* inverse weberite MnGaF5·2H2O: r2SCAN+U and HSE06 highest polar longitudinal frequency 3677 cm-1
* Ba3SrMg2Si4O14 (Cm): DFT (r2SCAN) highest polar longitudinal frequency 1059 cm-1
* PtCa2O4 (Pbam): DFT (r2SCAN) highest polar longitudinal frequency 630 cm-1
* cesium hexafluorostannate(IV) (Cs2SnF6) (P-3m1): DFT (r2SCAN) highest polar longitudinal frequency 577 cm-1
* Cu2F5 (C2/c): r2SCAN and HSE06 highest polar longitudinal frequency 633 cm-1
* NiMg2O4 (Imma): r2SCAN+U highest polar longitudinal frequency 758 cm-1
* VCo3Se2S2 (Cmm2): r2SCAN and HSE06 highest polar longitudinal frequency 426 cm-1
* MoMg3O6 (R3): DFT (r2SCAN) highest polar longitudinal frequency 811 cm-1